First-principles data

- diamond cubic elemental silicon, diffusion of interstitial Al, path: the lowest for long-range travel, charge +1: HSE06 hybrid DFT barrier height for migration 1.24 eV
- Mo3Si (trimolybdenum silicide) (Pm-3n), V_Mo-V_Si divacancy: RPBE (remark: the same calculation in r2SCAN missed its lab check on diffusion in compounds) barrier height for migration 1.77 eV, sum of defect formation energy and migration barrier, stoichiometric crystal at 300 °C 6.55 eV, diffusion barrier with the lowest metastable state along the pathway as the energy zero 1.67 eV
- diffusion of the Al vacancy in bulk CsCl-type RuAl: RPBE (remark: not checked against measurements; not relaxed in its magnetic state) migration energy (Em) 2.48 eV
- Si_ad on Si-terminated TiSi(100) (FeB type), unreconstructed surface, lowest-energy termination: RPBE (remark: the same calculation in r2SCAN missed its lab check on pure metals' adatoms; uses lower magnetic states in which it wasn't relaxed; this ideal face wouldn't be stable in equilibrium) migration energy Em for motion along [010] 0.57 eV, migration barrier perpendicular to [010] 1.33 eV
- tetragonal rutile tin(IV) oxide, diffusion of interstitial F, path: the lowest for long-range travel along one line, charge +1: r2SCAN meta-GGA (remark: not checked against measurements) barrier height for migration 1.58 eV
- Al2Sc (Fd-3m), Sc_Al–V_Al defect complex: GGA-PBEsol (remark: the same calculation in r2SCAN missed its lab check on diffusion in compounds) barrier height for migration 0.97 eV, sum of defect formation energy and migration barrier, stoichiometric crystal at 300 °C 3.43 eV
- Ni5Al3 (Cmmm), V_Ni-V_Al divacancy, in the setting with a < b: r2SCAN meta-GGA (remark: this method missed its lab check on diffusion in compounds; a lower path may exist) migration barrier along c 1.14 eV, activation energy for diffusion along c (formation + migration), stoichiometric crystal at 300 °C 3.75 eV, migration barrier along the c axis relative to the lowest metastable state on the path 1.03 eV
- alpha-aluminium, migration of the Zr_{Al}–V_{Al} pair, path: the lowest for long-range travel: GGA-PBEsol barrier height for migration 1.32 eV